Calculations on Bi$_{2}$YLi$_{6}$Sb (No. 160) with HSE06+D3 yield a V/N of 18.6 Å^3/atom. With HSE06, we obtain for Ir$_{2}$MnSe$_{4}$ (No. 12) a calculated band gap of 1.06 eV. Calculations on ordered ZnSn$_{0.5}$Ge$_{0.5}$N$_{2}$ (No. 115) (temperature: 300, grain: 20) with Boltzmann equation in PET-MAD, on a structure that the potential relaxed and DFT didn't yield an off-diagonal fraction κ$_{OD}$/κ$_{L}$ at 300 K (phonon Boltzmann transport, MLFF) of 0.20 %, a relative weight of the four-phonon channel in the scattering of phonons that carry heat, from MLIP-based Boltzmann transport at 300 K of 3.8 %, a mean free path above which phonons carry half of the heat at 300 K (Boltzmann transport, machine-learned potential) of 160.3 nm, a lattice thermal conductivity along the a axis at 300 K from the Boltzmann transport equation with a machine learning interatomic potential of 58.95 W m-1 K-1, a κ$_{L}$ along b at 300 K (BTE, MLIP) of 58.95 W m-1 K-1 and a lattice contribution to the c-axis thermal conductivity at 300 K from Boltzmann transport theory with a machine learning potential (MLP) of 43.15 W m-1 K-1. Calculations on 2H-CuAlO2 (P63/mmc) (temperature: 300, grain: 20) with Boltzmann equation in r²SCAN+U yield an average lattice thermal conductivity at 300 K from the Boltzmann transport equation with r2SCAN+U of 63.10 W m-1 K-1, a lattice thermal conductivity along the least conductive direction at 300 K (BTE, r2SCAN+U) of 54.93 W m-1 K-1, a ratio of maximum to minimum directional lattice thermal conductivity at 300 K from the Boltzmann transport equation with r2SCAN+U of 1.45, a r2SCAN+U BTE mode-averaged phonon linewidth normalized by frequency at 300 K of 1.39 %, a coherence fraction κ$_{C}$/κ$_{L}$ at 300 K (r2SCAN+U, BTE) of 0.42 % and a mean phonon thermal conductivity κ$_{ph}$ at 300 K and 20 nm grain size calculated using r2SCAN with a Hubbard U correction of 16.5 W m-1 K-1. Experimentally, CuAlO2 (delafossite, R-3m) has a thermal conductivity of 3.5 W/(m K) (298 K).